First-principles data

compound	symmetry	theory	formation enthalpy [eV per atom]	experiment
arsenic trisulfide	P-1	PET-OMAD-S+D3(BJ) (machine-learned potential)	-0.20	As2S3 (amorphous): formation enthalpy = -66.9 kJ/mol (298.15 K)